DFT results

## Mo<sub>3</sub>B<sub>2</sub> (100)/MgAu (110) interface
r²SCAN+rVV10 results
W<sub>sep</sub>: 2.90 J m-2
smallest cross-interface atomic separation: 2.38 Å
contact potential difference V<sub>CPD</sub>: 0.31 eV

## TiSi (001)/hexagonal CdS (11-20) interface
r²SCAN+rVV10 results
remark: this method failed a lab check: work of separation
W<sub>sep</sub>: 1.14 J m-2

## V<sub>2</sub>AlC (0001)/Co<sub>2</sub>B (101) interface
r²SCAN+rVV10 results
W<sub>sep</sub>: 5.80 J m-2
smallest cross-interface atomic separation: 2.22 Å
contact potential difference V<sub>CPD</sub>: 0.49 eV

## MgF<sub>2</sub> (110)/ZrS<sub>2</sub> (0001) interface
r²SCAN+rVV10 results
W<sub>sep</sub>: 0.23 J m-2
smallest cross-interface atomic separation: 2.88 Å
interface dipole (ID): 0.11 eV